{"compound": "gaseous AlH2(PH3)", "system": "name: dihydrido(phosphine)aluminium", "method": "r2SCAN-D4//ωB97X-D3(BJ)", "remark": "not checked against measurements", "vertical ionisation energy (VIE) [eV]": 6.84, "IP_ad [eV]": 6.12, "VEA [eV]": 0.37, "EA (adiabatic) [eV]": 0.75, "VDE of the anion [eV]": 1.06}
{"compound": "gaseous NiCl", "system": "name: nickel monochloride", "method": "B2GP-PLYP-D3(BJ)//ωB97X-D3(BJ)", "remark": "not checked against measurements; spin-contaminated; an electronic state is unsure; not a one-electron transition, so may not be a spectrum's first strong band", "vertical ionisation energy (VIE) [eV]": 8.75, "VEA [eV]": 1.61}
{"compound": "gaseous GeCl3(OCH2CF3)", "system": "name: trichloro(2,2,2-trifluoroethoxy)germane", "method": "r2SCAN-D4//ωB97X-D3(BJ)", "remark": "not checked against measurements", "vertical ionisation energy (VIE) [eV]": 10.74, "IP_ad [eV]": 10.30, "VEA [eV]": 0.49, "EA (adiabatic) [eV]": 2.12, "VDE of the anion [eV]": 3.69}
{"compound": "gaseous Fe(CO)4(NH3)", "system": "name: amminetetracarbonyliron", "method": "r2SCAN-D4//ωB97X-D3(BJ)", "remark": "not checked against measurements; the double hybrid and the other functionals disagree", "vertical ionisation energy (VIE) [eV]": 7.74, "IP_ad [eV]": 7.15, "adiabatic EA (anion relaxes to weakly associated fragments) [eV]": 1.67}
{"compound": "gaseous GeBr2I", "system": "name: dibromoiodogermyl radical", "method": "ωB97M-V//ωB97X-D3(BJ)", "remark": "not checked against measurements", "vertical ionisation energy (VIE) [eV]": 8.81, "IP_ad [eV]": 7.95, "EA (adiabatic) [eV]": 3.84}
{"compound": "gaseous ReH2", "system": "name: rhenium dihydride", "method": "CCSD(T)//ωB97X-D3(BJ)", "remark": "not checked against measurements; a ground state's spin is unsure", "vertical ionisation energy (VIE) [eV]": 8.91, "IP_ad [eV]": 7.58, "VEA [eV]": 1.31, "EA (adiabatic) [eV]": 1.40}
{"compound": "gaseous Hf(O)H", "system": "name: hydridooxohafnium", "method": "r2SCAN-D4//ωB97X-D3(BJ)", "remark": "not checked against measurements", "vertical ionisation energy (VIE) [eV]": 7.61, "adiabatic ionization energy (rearranged cation) [eV]": 7.41, "VEA [eV]": 1.21, "EA (adiabatic) [eV]": 1.23, "VDE of the anion [eV]": 1.30}
{"compound": "gaseous MoBr2(CO)2", "system": "name: dibromodicarbonylmolybdenum", "method": "B2GP-PLYP-D3(BJ)//ωB97X-D3(BJ)", "remark": "not checked against measurements", "vertical ionisation energy (VIE) [eV]": 8.39, "IP_ad [eV]": 8.19, "VEA [eV]": 2.67, "EA (adiabatic) [eV]": 3.12, "VDE of the anion [eV]": 3.42}